Calculated properties

| compound | space group | functional | remark | result |
|---|---|---|---|---|
| C9H24Cl2N2O | P-1 | r2SCAN+rVV10 | - | 2p orbital population per N atom (occupied states) 3.7; centroid of the occupied N 2p PDOS (E_VBM = 0) -6.76 eV; 3p orbital population per Cl atom (occupied states) 5.7; centroid of the occupied Cl 3p PDOS (E_VBM = 0) -0.31 eV |
| K2NaDyF6 | I4/m | HSE06 hybrid DFT | 4f levels left out | calculated E_g 8.85 eV |